First-principles data

Formula & Space group & Theory & Magnetic moment [Bohr magnetons per atom] \\
\hline
Mg3CoPd2Sn3 & P-62m & r2SCAN & 0.00 \\
Ta₅Fe₃ & P6₃/mcm & r2SCAN & 0.00 \\
Mn2GaV2Se8 & Imm2 & r2SCAN & 0.85 \\
Y₈Sc & I4/mmm & r2SCAN & 0.00 \\
Ba₄Bi₂P & C2/m & r2SCAN+rVV10 & 0.00 \\
Sr₂CrZrO₆ & I4/m & r2SCAN+U & 0.00 \\
Sc₆C₂S & P3̄1m & r2SCAN & 0.00 \\
MoPd₅Zn₄ & P4/mmm & r2SCAN & 0.00 \\
Na2TlCeBr6 & R3 & r2SCAN+U & 0.10 \\
Ni₉AlGe₂ & P4/mmm & r2SCAN & 0.12 \\
ZrVSn & P4/nmm & r2SCAN & 0.00 \\
BaPu₂F₈ & P1̄ & r2SCAN+U & 0.00 \\